compound  symmetry  system  theory  specific surface energy [J m-2]
Ba2CaS3(0 0 1) slab  Immm, #71  film thickness 13.0 Å  PET-MAD-S 1.6+D3(BJ) (machine-learned potential)  0.82
CaAu2Zn5  Immm  (010) surface, 11.1 Å film  SevenNet-l3i5 (machine-learned potential)  0.68